formula	system	method	remark	result
amorphous SiO₂ surface at a coverage of 4.1 OH per nm²	surface O atom (bonded to Si, and to Hf of the adsorbate; 0.6 Å below the adsorbate-free surface's top heavy atom; one of 2 alike) beside the adsorbed product of the step O-H* + O-Hf(NEt2)3* → (O)2Hf(NEt2)2* + HNEt2 (earlier: Hf(NEt2)4 binds at O-H and loses NEt2 as HNEt2), coverage 0.69 per nm²	PBEsol ΔSCF on r2SCAN+rVV10 geometries	its lab check passed, but had no case like this; one small patch, and a learned potential made the glass; the surface is metastable, as it has a lower form; the product may have lower forms	O 1s BE (vs. E_vac of the adsorbate-free surface, one-point calibration to experiment) 536.52 eV; XPS chemical shift of O 1s from the substrate component -1.65 eV
clean α-Al₂O₃(0001)	surface O atom (bonded to 2 Al, and to Si of the adsorbate; 0.4 Å above the adsorbate-free surface's top heavy atom) beside reacted SiMe3(OMe) (split into C3H9OSi (on Al and O) and CH3 (on Al)), coverage 0.73 per nm²	r2SCAN ΔSCF on r2SCAN+rVV10 geometries	its lab check passed, but had no case like this; other products may be lower	O 1s BE (vs. E_vac of the adsorbate-free surface, one-point calibration to experiment) 536.69 eV; XPS chemical shift of O 1s from the substrate component 1.35 eV; O 1s XPS shift due to initial-state effects, measured from the substrate's own peak 1.33 eV; final-state (screening) contribution to the O 1s binding energy shift from the substrate line 0.02 eV
amorphous HfO₂ surface at a coverage of 6.7 OH per nm²	surface O atom (bonded to 2 H and Hf; donating an H bond to O; 1.2 Å below the adsorbate-free surface's top heavy atom) beside reacted Si(nPr)Cl3 (split into C3H7Cl2Si (on O) and Cl (on Hf)), coverage 0.84 per nm²	PBEsol ΔSCF on r2SCAN+rVV10 geometries	its lab check passed, but had no case like this; one small patch, and a learned potential made the glass; other products may be lower	O 1s BE (vs. E_vac of the adsorbate-free surface, one-point calibration to experiment) 538.02 eV; XPS chemical shift of O 1s from the substrate component 3.51 eV